Computed values

Cu$_2$InAlS$_4$ (I$\bar{4}$2m) (uniaxially strained by -1.5% along [001]) was studied in r²SCAN, where its frequency of the lowest Γ-point optical mode (negative values denote imaginary frequencies) equals 72.81 cm^-1.
ZnGeO$_3$ (Amm2) (+2.4% axial strain along [010] at fixed cross-section) was studied in r2SCAN+D3(BJ)-ATM, where its frequency of the lowest Γ-point optical mode (negative values denote imaginary frequencies) equals 86.80 cm^-1, its average ε$_∞$ equals 3.131 and its static refractive index n(0) averaged over directions equals 1.770.
Within HSE, GdInAl$_3$ (I4mm) (remark: not the ground state) is found to have a frequency of the lowest Γ-point optical mode (negative values denote imaginary frequencies) of 48.57 cm^-1.
CrCo$_5$ (P4/mmm) was studied in MEAM (force field), where its frequency of the lowest Γ-point optical mode (negative values denote imaginary frequencies) equals 79.81 cm^-1.
W2Nb (Cmmm) was studied in r²SCAN, where its frequency of the lowest Γ-point optical mode (negative values denote imaginary frequencies) equals 120.5 cm^-1.
NaAlSiO4 (I-4) was studied in GGA-PBEsol, where its frequency of the lowest Γ-point optical mode (negative values denote imaginary frequencies) equals 133.4 cm^-1, its average ε$_∞$ equals 2.414, its κ$_l$,avg (300 K) equals 5.774 W m-1 K-1, its κ$_L$ (⊥ c, 300 K) equals 6.279 W m-1 K-1, its lattice contribution to the c-axis thermal conductivity at 300 K equals 4.765 W m-1 K-1 and its average lattice thermal conductivity of the isotopically pure crystal at 300 K equals 5.778 W m-1 K-1. Experimentally, NaAlSiO4 (nepheline, P63) has a thermal conductivity of 1.75 W/(m K) (295 K) and a thermal conductivity of 1.73 W/(m K) (295 K).
Mg$_2$NbAg$_3$ (P4/mmm) was studied in HSE, where its frequency of the lowest Γ-point optical mode (negative values denote imaginary frequencies) equals 68.37 cm^-1.
ScPt2Zn (I4/mmm) was studied in GGA-PBEsol, where its frequency of the lowest Γ-point optical mode (negative values denote imaginary frequencies) equals 102.8 cm^-1, its 300 K lattice-scattering resistivity in the basal plane equals 18.49 μΩ cm, its phonon-limited electrical resistivity ρ$_c$ at 300 K equals 3.248 μΩ cm, its EPC constant λ equals 0.178 and its electron mean free path λ (300 K) equals 18.49 nm.
Zn$_2$SSe (Pmm2) was studied in GGA-PBEsol, where its frequency of the lowest Γ-point optical mode (negative values denote imaginary frequencies) equals 49.58 cm^-1, its κ$_l$,avg (300 K) equals 14.19 W m-1 K-1 and its average lattice thermal conductivity of the isotopically pure crystal at 300 K equals 14.74 W m-1 K-1.
Within LDA, TiS (P6$_3$/mmc) (shear strain of +1.5% between the [11$\bar{2}$0] and [1$\bar{1}$00] directions) is found to have a frequency of the lowest Γ-point optical mode (negative values denote imaginary frequencies) of 261.1 cm^-1.
Within GGA-PBEsol, ZrIrRhIn (I-4m2) is found to have a frequency of the lowest Γ-point optical mode (negative values denote imaginary frequencies) of 137.7 cm^-1, a 300 K lattice-scattering resistivity in the basal plane of 51.80 μΩ cm, a phonon-limited electrical resistivity ρ$_c$ at 300 K of 3.891 μΩ cm, an EPC constant λ of 0.179 and an electron mean free path λ (300 K) of 16.91 nm.
WRu$_2$Zn (Fm$\bar{3}$m) was studied in r²SCAN, where its frequency of the lowest Γ-point optical mode (negative values denote imaginary frequencies) equals 139.8 cm^-1.
Within r2SCAN+D3(BJ), ScTeBr (C2/m) is found to have a frequency of the lowest Γ-point optical mode (negative values denote imaginary frequencies) of 30.76 cm^-1.
KHg$_2$InSe$_4$ (I222) was studied in GGA-PBEsol, where its frequency of the lowest Γ-point optical mode (negative values denote imaginary frequencies) equals 34.31 cm^-1, its average ε$_∞$ equals 7.013 and its static refractive index n(0) averaged over directions equals 2.648.
Within r2SCAN+D3(BJ), SnPtS2Se2 (P-3m1) (+1% biaxial strain in the (0001) plane) is found to have a frequency of the lowest Γ-point optical mode (negative values denote imaginary frequencies) of 27.05 cm^-1.
InGa$_3$Al$_4$P$_8$ (R3m) was studied in MACE-MPA-0 (machine-learned potential), where its frequency of the lowest Γ-point optical mode (negative values denote imaginary frequencies) equals 37.67 cm^-1.
Within MACE-MPA-0 (machine-learned potential), Zr$_2$CoNi (P2$_1$/m) (+0.5% biaxial strain parallel to (001)) is found to have a frequency of the lowest Γ-point optical mode (negative values denote imaginary frequencies) of 71.25 cm^-1.
CuAl2-type Ta$_2$Ni was studied in EAM (force field), where its frequency of the lowest Γ-point optical mode (negative values denote imaginary frequencies) equals 75.52 cm^-1.
CdSiN$_2$ (I$\bar{4}$2d) was studied in HSE, where its frequency of the lowest Γ-point optical mode (negative values denote imaginary frequencies) equals 130.3 cm^-1.
Within GGA-PBEsol, B4P3Sb (P3m1) (+0.5% uniaxial strain along [1-100]) is found to have a frequency of the lowest Γ-point optical mode (negative values denote imaginary frequencies) of 104.1 cm^-1.
Within GGA-PBEsol, Ba$_2$ZrSnO$_6$ (P4/mmm) is found to have a frequency of the lowest Γ-point optical mode (negative values denote imaginary frequencies) of 83.46 cm^-1, an average ε$_∞$ of 4.769, a static refractive index n(0) averaged over directions of 2.184 and a signed birefringence (n$_ε$ − n$_ω$) of 0.005.
Ba$_2$RuAlO$_6$ (Fm$\bar{3}$m) (shear strain of +4.5% between the [110] and [001] directions) was studied in r²SCAN (remark: not the ground state), where its frequency of the lowest Γ-point optical mode (negative values denote imaginary frequencies) equals 133.1 cm^-1.
Within SevenNet-l3i5 (machine-learned potential), Na$_2$SrSiO$_4$ (I$\bar{4}$2m) is found to have a frequency of the lowest Γ-point optical mode (negative values denote imaginary frequencies) of 67.51 cm^-1.
chalcopyrite MgGeP$_2$ (+2% (100) biaxial strain, out-of-plane dimension fixed) was studied in HISS+SOC, where its frequency of the lowest Γ-point optical mode (negative values denote imaginary frequencies) equals 127.7 cm^-1.